DFT results

Be$_2$PN$_3$ in No. 36 by r2SCAN → h⁺ polaron eff. mass 1.4 m0
Sr6Te5Se in C2/m by r2SCAN+rVV10 and r2SCAN → h⁺ polaron eff. mass 0.94 m0